Calculated properties

| Formula | Symmetry | System | experiment | Theory | Result |
|---|---|---|---|---|---|
| Cs2PbSnCl6 | P4/m, No. 83 | under uniaxial strain of -3% in the [110] direction, other dimensions fixed | - | DFT (PBEsol) | theoretical smallest direct gap 1.192 eV |
| cadmium sulphide | P6_3mc, No. 186 | +1.5% biaxial strain in (10-10), no Poisson relaxation | unstrained CdS (sphalerite, F-43m): band gap 2.42 eV (298 K) | HSE06@PBE | theoretical smallest direct gap 1.940 eV |
| Hf4ZrC2N3 | Imm2, No. 44 | +1% biaxial strain in (001), no Poisson relaxation | - | DFT (PBE) | mean nearest-neighbour distance 2.285 Å; min. Zr–1NN distance 2.318 Å; largest Zr–ligand distance in the first coordination shell 2.387 Å |
| Ni5Ga2Al3 | P4/mmm, No. 123 | - | - | DFT (PBE) | volume per atom 12.2 Å³/atom |
| Nb2Ni12P7 | P-6, No. 174 | - | - | DFT (PBE) | lattice parameter along the a axis 9.012 Å; cell parameter along the c axis 3.481 Å |
| GeBi3SbS7 | P3m1, No. 156 | - | - | HSE06@PBE | theoretical E_gap 1.12 eV |
| ZrTi2N3 | P-3m1 | -1.5% uniaxial strain along [0001] | - | DFT (PBE) | mean transverse strain ε_trans 0.454 % |
| cubic CaVO3 | Pm-3m, No. 221 | pressure: 9 GPa | - | DFT (PBE) | volume per atom 10.5 Å³/atom |